Calculated properties

Compound, Space group, System, Method, Remark, Result
indium(II) selenide(100) slab, Pnnm, "Se-terminated, with In and Se beneath", r2SCAN+rVV10, -, position of filled surface states above the valence band edge 0.21 eV; mean in-plane tensile surface stress 0.6 N/m
thulium(III) nitrate(201) slab, P21/c, "terminated by 2 O (out of 5 O), with O (out of TmNO2), NO (out of N2O), N (out of N2O), Tm (out of TmNO2), 2 O (out of 5 O), O, 3 O (out of 5 O), NO2 (out of TmNO2), NO (out of N2O), N (out of N2O), TmNO (out of TmNO2), 3 O (out of 5 O) and O beneath", r2SCAN+rVV10, 4f levels left out, position of filled surface states above the valence band edge 0.79 eV; energy separation of unfilled surface states below the conduction-band bottom 0.43 eV; mean in-plane tensile surface stress 0.2 N/m
AgMg2InSe4(101) slab, I-42m, "terminated by half a plane of Ag, with Se beneath", r2SCAN+rVV10, -, position of filled surface states above the valence band edge 0.33 eV; mean in-plane tensile surface stress 0.0 N/m
Cs2MnSnTe4(010) slab, Fddd, "terminated by 2 Te, with Cs2MnSn beneath", r2SCAN+rVV10, -, position of filled surface states above the valence band edge 0.34 eV; mean in-plane tensile surface stress -0.2 N/m
MnTiF6, Fm-3m, "(110) surface, ending in 2 F over MnTiF2", r2SCAN+U, -, position of filled surface states above the valence band edge 0.21 eV; energy separation of unfilled surface states below the conduction-band bottom 0.23 eV; mean in-plane tensile surface stress 0.5 N/m
silver zinc diphosphate(100) slab, P42/mnm, "AgO2-terminated, with AgP2O2 beneath", r²SCAN, -, position of filled surface states above the valence band edge 0.64 eV; mean in-plane tensile surface stress -0.5 N/m
Ni2Ge3O8(110) slab, C2/m, "O-terminated, with O and Ni beneath", r2SCAN+U, -, position of filled surface states above the valence band edge 0.38 eV; mean in-plane tensile surface stress 0.9 N/m
CoAuF6(111) slab, P-1, "terminated by F (out of CoAuF2), with half a plane of F, half a plane of F, CoAuF (out of CoAuF2) and 2 F beneath", r2SCAN+U+rVV10, -, position of filled surface states above the valence band edge 0.20 eV; mean in-plane tensile surface stress 0.1 N/m